compound & symmetry & functional & G-modulus [GPa] & E-modulus [GPa] & Poisson's coefficient ν & mass per unit volume [g/cc] & B [GPa] & universal anisotropic index \\
\hline
BiMnNbO5 & P-1 & r²SCAN+U & 26.6 & 67.7 & 0.27 & 5.94 & 45.8 & 2.2 \\
C$_{7}$H$_{5}$Cl$_{2}$NO & Cc, No. 9 & r²SCAN+rVV10 & 5.9 & 15.4 & 0.30 & 1.66 & 11.5 & 2.5 \\
Zn$_{6}$CuNi & I4/mmm, No. 139 & r²SCAN & 36.1 & 98.4 & 0.36 & 8.23 & 118 & 12 \\
Mn$_{3}$ZnO$_{7}$ & R-3, No. 148 & r²SCAN+U & 51.4 & 134 & 0.31 & 4.83 & 98.5 & 6.3 \\
C$_{18}$H$_{20}$N$_{2}$O$_{4}$S$_{2}$ & P-1, No. 2 & r²SCAN+rVV10 & 8.1 & 20.8 & 0.28 & 1.52 & 12.8 & 5.6 \\
C$_{5}$H$_{10}$N$_{2}$O & Cc, No. 9 & r²SCAN+rVV10 & 4.3 & 11.5 & 0.34 & 1.23 & 11.4 & 1.7 \\
GaMg$_{3}$La$_{4}$ & P4/mmm, No. 123 & r²SCAN & 18.5 & 47.5 & 0.29 & 4.79 & 37.0 & 4.1 \\
Cu$_{2}$Mg$_{3}$Sr & P6/mmm, No. 191 & r²SCAN & 23.3 & 59.5 & 0.28 & 3.61 & 44.1 & 0.23 \\
Al$_{2}$Sc$_{3}$B$_{2}$ & Cmmm, No. 65 & r²SCAN & 93.3 & 218 & 0.17 & 3.31 & 108 & 0.95 \\
C$_{2}$H$_{4}$LiNaO$_{5}$ & P-1, No. 2 & r²SCAN+rVV10 & 9.3 & 24.8 & 0.34 & 1.76 & 23.4 & 1.5 \\
ZrTi4S8 & R-3m & r²SCAN & 52.4 & 128 & 0.22 & 3.65 & 75.5 & 0.44 \\
Ti3CoAu & Cmcm & r²SCAN & 57.1 & 150 & 0.32 & 8.55 & 137 & 0.74 \\